Calculated properties

intermetallic Sc$_2$PtNiZn$_4$ (#38)
functional: r2SCAN meta-GGA
density ρ: 7.817 g/cc
average nearest-neighbour interatomic distance: 2.523 Å
lattice constant a: 7.374 Å
lattice parameter b: 3.848 Å
c lattice constant: 9.061 Å
mean nearest-neighbor distance d$_{NN}$(Sc): 2.633 Å